Simulation summary

crystal & symmetry & case & experimental value & functional & result \\
\hline
Pr₄TmPb₃Ge & Cmc2₁, no. 36 & - & - & DFT-r2SCAN & mean atomic volume 30.9 Å3/atom \\
TiW₃P₄ & P6̄m2, no. 187 & - & - & DFT-r2SCAN & K0 223 GPa \\
VPtAl & F4̄3m, no. 216 & temperature: 300 & - & Boltzmann equation in PET-MAD, on a structure that the potential relaxed and DFT didn't & ratio of coherences' conductivity κC to total lattice thermal conductivity at room temperature (Boltzmann equation, machine-learned force field) 0.53 %; four-phonon scattering rate normalized to the total rate for heat-carrying phonons at room temperature (BTE with MLP force constants) 4.2 %; phonon mean-free-path at a normalised accumulated thermal conductivity of 0.5 at room temperature (Peierls–Boltzmann equation, ML interatomic potential) 243.5 nm; phonon thermal conductivity along a at room temperature from the BTE with MLIP force constants 25.26 W/m·K; MLIP-BTE κl ∥ b at room temperature 25.26 W/m·K; κL along c at room temperature (MLIP-BTE) 25.26 W/m·K \\
Ag₂Be₆ScAlO₁₀ & P3̄m1, no. 164 & - & - & DFT-r2SCAN & K0 187 GPa \\
Cd2AsI & I-42d & - & - & DFT-r2SCAN & E_compound − E_competing phases 0 meV per atom \\
Be₄Te₃S & I4̄2m, no. 121 & - & - & r²SCAN+rVV10 & calculated density 4.65 g/cm3; E_compound − E_competing phases 51 meV per atom; E_coh 3.87 eV/atom \\
NaLiC₁₂ & P6̄m2, no. 187 & - & - & DFT-r2SCAN & magnetization M 0.00 μB per atom \\
Li₃BO & R3̄m, no. 166 & - & - & DFT-r2SCAN & K0 48 GPa \\
Li₂CaTiO₄ & I4̄2m, no. 121 & - & - & DFT-r2SCAN & mean atomic volume 11.1 Å3/atom \\
Sc₈O₆N & Fm3̄m, no. 225 & - & - & DFT-r2SCAN & calculated density 4.37 g/cm3; E_compound − E_competing phases 35 meV per atom; electronic DOS g(EF) 0.35 per eV per atom \\
PaAu₂Sn & Fm3̄m, no. 225 & - & - & DFT-PBEsol & K0 131 GPa \\
PtGaS & P2₁/c, no. 14 & - & - & DFT-HSE06 & calculated bandgap 0.00 eV \\
PtIn2 & Fm-3m & - & - & r²SCAN, from the optical spectrum & conduction-electron plasma energy 7.96 eV \\
Lu₅Zr₂TiN₈ & C2/m, no. 12 & - & - & DFT-r2SCAN & calculated density 10.21 g/cm3; E_compound − E_competing phases 41 meV per atom; E_coh 6.75 eV/atom; electronic DOS g(EF) 0.25 per eV per atom \\
Sc3Se2S2 & C2/m & - & - & r²SCAN+rVV10 & magnetization M 0.00 μB per atom \\
Zn₂SiS₂ & Imm2, no. 44 & - & - & DFT-r2SCAN & calculated lowest direct bandgap 2.03 eV \\
LaMgTaO5 & P4/nmm & - & - & DFT-r2SCAN & total (electronic + ionic) dielectric constant 10.0 \\
LiInSi & P6₃mc, no. 186 & - & - & r²SCAN+rVV10 & K0 55 GPa \\
Na₂CuVO₄(110) surface & Pmn2₁, no. 31 & - & - & DFT-r2SCAN & VBM depth below vacuum 3.52 eV \\
AgCuHgSnTe₄ & I4̄, no. 82 & - & - & r²SCAN+rVV10 & magnetization M 0.00 μB per atom \\
Cs₅Co₉ZnAs₁₀ & I4̄, no. 82 & - & - & DFT-r2SCAN & mean atomic volume 22.6 Å3/atom \\
SnSb₂ & P4/nmm, no. 129 & - & - & r²SCAN+rVV10 & heat of formation 0.02 eV/atom \\
Ba₂PdF₆ & Cmce, no. 64 & - & - & DFT-HSE06 & calculated lowest direct bandgap 4.14 eV; calculated SOC-corrected band gap 4.09 eV \\
rhombohedral neodymium aluminate & - & - & density 6.89 g/cm³ (perovskite, from unit-cell volume) & r²SCAN+rVV10 & calculated density 6.92 g/cm3; E_compound − E_competing phases -107 meV per atom \\